{"formula": "β-trisilicon tetranitride", "sg": "No. 176", "case": "antimony replacing nitrogen (Sb(N)), N site with 3 Si ligands, mean bond length 1.74 Å, net spin moment 1 μB when the charge is +3 and 0 μB when it is +2, metastable geometry at charge +2", "xc": "DD-r2SCAN", "remark": "it has rearranged away from the named sites; such values missed their lab check", "relaxation energy (charge +3, from the geometry of charge +2) [eV]": 0.83, "Huang Rhys factor (charge +3, from the geometry of charge +2)": 19, "effective phonon energy (charge +3, along the +3/+2 configuration coordinate) [meV]": 36, "relaxation energy (charge +2, from the geometry of charge +3) [eV]": 0.88, "Huang Rhys factor (charge +2, from the geometry of charge +3)": 19, "effective phonon energy (charge +2, along the +3/+2 configuration coordinate) [meV]": 38}
{"formula": "4H-carborundum", "case": "palladium replacing silicon (Pd(Si)), at the h site of Si, total magnetic moment 3 μ_B for q = -1 and 2 μ_B for q = -2", "xc": "HSE06", "remark": "such values missed their lab check", "relaxation energy (charge -1, from the geometry of charge -2) [eV]": 0.26, "Huang Rhys factor (charge -1, from the geometry of charge -2)": 3.8, "effective phonon energy (charge -1, along the -1/-2 configuration coordinate) [meV]": 56, "relaxation energy (charge -2, from the geometry of charge -1) [eV]": 0.26, "Huang Rhys factor (charge -2, from the geometry of charge -1)": 3.8, "effective phonon energy (charge -2, along the -1/-2 configuration coordinate) [meV]": 57}
{"formula": "monoclinic HfO2", "sg": "P21/c", "case": "N on O's site, on the O site with 3 Hf neighbours at a mean 2.08 Å, net spin 0 μB at charge +3 and 1 μB at charge +2, in a metastable form at charge +2", "xc": "HISS", "remark": "one charge is never the lowest (negative U); a lower electronic state was found; such values missed their lab check", "relaxation energy (charge +3, from the geometry of charge +2) [eV]": 2.30, "relaxation energy (charge +2, from the geometry of charge +3) [eV]": 4.36}
{"formula": "diamond cubic elemental silicon", "case": "technetium interstitial (Tcᵢ), μ_tot(q = 0) = 1 μB, μ_tot(q = -1) = 2 μB", "xc": "HSE06", "remark": "such values missed their lab check", "relaxation energy (charge 0, from the geometry of charge -1) [eV]": 0.02, "Huang Rhys factor (charge 0, from the geometry of charge -1)": 0.63, "effective phonon energy (charge 0, along the 0/-1 configuration coordinate) [meV]": 29, "relaxation energy (charge -1, from the geometry of charge 0) [eV]": 0.02, "Huang Rhys factor (charge -1, from the geometry of charge 0)": 0.61, "effective phonon energy (charge -1, along the 0/-1 configuration coordinate) [meV]": 29}
{"formula": "alpha-quartz silicon dioxide", "sg": "No. 154", "case": "phosphorus replacing silicon (P(Si)), μ_tot(q = +1) = 0 μB, μ_tot(q = 0) = 1 μB", "xc": "DD-r2SCAN", "remark": "one charge is never the lowest (negative U); such values missed their lab check", "relaxation energy (charge +1, from the geometry of charge 0) [eV]": 4.08, "Huang Rhys factor (charge +1, from the geometry of charge 0)": 96, "effective phonon energy (charge +1, along the +1/0 configuration coordinate) [meV]": 40, "effective phonon energy (charge 0, along the +1/0 configuration coordinate) [meV]": 43, "emission width at 0 K (hole capture at charge 0) [eV]": 0.88}
{"formula": "wurtzite gallium(III) nitride", "case": "fluorine replacing nitrogen (F(N)), μ_tot(q = +1) = 1 μB, μ_tot(q = 0) = 0 μB", "xc": "HSE06", "remark": "one charge is never the lowest (negative U); such values missed their lab check", "relaxation energy (charge +1, from the geometry of charge 0) [eV]": 1.25, "Huang Rhys factor (charge +1, from the geometry of charge 0)": 64, "effective phonon energy (charge +1, along the +1/0 configuration coordinate) [meV]": 18, "relaxation energy (charge 0, from the geometry of charge +1) [eV]": 0.93, "Huang Rhys factor (charge 0, from the geometry of charge +1)": 35, "effective phonon energy (charge 0, along the +1/0 configuration coordinate) [meV]": 23}
{"formula": "monoclinic gallia", "case": "nitrogen replacing oxygen (N(O)), O site with 4 Ga ligands, mean bond length 2.01 Å, net spin moment 1 μB when the charge is 0 and 0 μB when it is -1, metastable geometry at charge 0", "xc": "HISS", "remark": "such values missed their lab check", "relaxation energy (charge 0, from the geometry of charge -1) [eV]": 1.46, "Huang Rhys factor (charge 0, from the geometry of charge -1)": 44, "effective phonon energy (charge 0, along the 0/-1 configuration coordinate) [meV]": 29, "relaxation energy (charge -1, from the geometry of charge 0) [eV]": 1.78, "Huang Rhys factor (charge -1, from the geometry of charge 0)": 40, "effective phonon energy (charge -1, along the 0/-1 configuration coordinate) [meV]": 41}
{"formula": "bixbyite indium sesquioxide", "case": "lithium replacing indium (Li(In)), on In bonded to 6 O at 2.19 Å on average, magnetization 1 μB per cell at charge -1 and 0 μB per cell at charge -2", "xc": "HSE06", "remark": "one charge is never the lowest (negative U); such values missed their lab check", "relaxation energy (charge -1, from the geometry of charge -2) [eV]": 0.89, "Huang Rhys factor (charge -1, from the geometry of charge -2)": 28, "effective phonon energy (charge -1, along the -1/-2 configuration coordinate) [meV]": 27, "relaxation energy (charge -2, from the geometry of charge -1) [eV]": 1.17, "Huang Rhys factor (charge -2, from the geometry of charge -1)": 35, "effective phonon energy (charge -2, along the -1/-2 configuration coordinate) [meV]": 30}
{"formula": "monoclinic indium gallium zinc oxide (InGaZnO₄)", "sg": "No. 10", "case": "vacant gallium site (Va(Ga)), cation-ordered cell, M = 1 μB at charge 0, M = 0 μB at charge -1", "xc": "r2SCAN", "remark": "one charge is never the lowest (negative U); the same atoms are lower as another defect; the spin is unsure; such values missed their lab check", "relaxation energy (charge 0, from the geometry of charge -1) [eV]": 0.70, "Huang Rhys factor (charge 0, from the geometry of charge -1)": 27, "effective phonon energy (charge 0, along the 0/-1 configuration coordinate) [meV]": 18, "relaxation energy (charge -1, from the geometry of charge 0) [eV]": 1.34, "Huang Rhys factor (charge -1, from the geometry of charge 0)": 57, "effective phonon energy (charge -1, along the 0/-1 configuration coordinate) [meV]": 20}
{"formula": "monoclinic hafnium zirconate (HfZrO₄)", "sg": "No. 7", "case": "hydrogen interstitial (Hᵢ), μ_tot(q = +1) = 0 μB, μ_tot(q = 0) = 1 μB", "xc": "r2SCAN", "remark": "one charge is never the lowest (negative U); such values missed their lab check", "relaxation energy (charge +1, from the geometry of charge 0) [eV]": 1.17, "Huang Rhys factor (charge +1, from the geometry of charge 0)": 23, "effective phonon energy (charge +1, along the +1/0 configuration coordinate) [meV]": 46, "effective phonon energy (charge 0, along the +1/0 configuration coordinate) [meV]": 39}
{"formula": "alpha-Al2O3", "sg": "R-3c", "case": "Ru on Al's site, net spin 2 μB at charge +1 and 1 μB at charge 0", "xc": "HSE06", "remark": "such values missed their lab check", "relaxation energy (charge +1, from the geometry of charge 0) [eV]": 1.00, "Huang Rhys factor (charge +1, from the geometry of charge 0)": 11, "effective phonon energy (charge +1, along the +1/0 configuration coordinate) [meV]": 78, "relaxation energy (charge 0, from the geometry of charge +1) [eV]": 1.04, "Huang Rhys factor (charge 0, from the geometry of charge +1)": 12, "effective phonon energy (charge 0, along the +1/0 configuration coordinate) [meV]": 79}
{"formula": "diamond-cubic Ge", "sg": "Fd-3m", "case": "N on Ge's site, net spin 1 μB at charge 0 and 0 μB at charge -1, in a metastable form at charge 0", "xc": "HSE06", "remark": "from an extrapolated curve; such values missed their lab check", "relaxation energy (charge 0, from the geometry of charge -1) [eV]": 0.38, "Huang Rhys factor (charge 0, from the geometry of charge -1)": 24}
{"formula": "wurtzite AlN", "sg": "P63mc", "case": "Zn on Al's site, net spin 1 μB at charge 0 and 0 μB at charge -1", "xc": "DD-r2SCAN", "remark": "such values missed their lab check", "relaxation energy (charge 0, from the geometry of charge -1) [eV]": 0.68, "Huang Rhys factor (charge 0, from the geometry of charge -1)": 16, "effective phonon energy (charge 0, along the 0/-1 configuration coordinate) [meV]": 35, "relaxation energy (charge -1, from the geometry of charge 0) [eV]": 0.89, "Huang Rhys factor (charge -1, from the geometry of charge 0)": 17, "effective phonon energy (charge -1, along the 0/-1 configuration coordinate) [meV]": 44}
{"formula": "zinc-blende SiGe", "case": "vacant germanium site (Va(Ge)), atomically ordered alloy, net magnetization 2 μB/cell (q = -2), 1 μB/cell (q = -3)", "xc": "DD-r2SCAN", "remark": "the same atoms are lower as another defect; the spin is unsure; it has rearranged away from the named sites; such values missed their lab check", "relaxation energy (charge -3, from the geometry of charge -2) [eV]": 0.85}
{"formula": "monoclinic zirconium oxide", "sg": "No. 14", "case": "rhenium replacing zirconium (Re(Zr)), spin magnetic moments of 2 and 1 μB in charge states -1 and -2, respectively, metastable in charge state -1", "xc": "r2SCAN", "remark": "one charge is never the lowest (negative U); the spin is unsure; from an extrapolated curve; such values missed their lab check", "relaxation energy (charge -2, from the geometry of charge -1) [eV]": 0.73, "Huang Rhys factor (charge -2, from the geometry of charge -1)": 23}